DFT results

Within DFT-r2SCAN, PuLa3O8 (Cmcm) is found to have a ΔEf of -3.31 eV per atom. Ru2NiTa3 (Cmmm) was studied in DFT-r2SCAN, where its mean Bader effective charge QB of Ta equals 1.11 e, its mean Bader effective charge QB of Ni equals -0.92 e and its mean Bader effective charge QB of Ru equals -1.20 e. Within DFT-r2SCAN, Ca2CuAu (Amm2) is found to have a shortest Cu–Au distance of 2.62 Å, a shortest Ca–Cu distance of 3.05 Å and a shortest Ca–Au distance of 3.07 Å. Within DFT-HSE06, RuScSbO6 (P4_2nm) is found to have a calculated Eg^dir of 2.47 eV.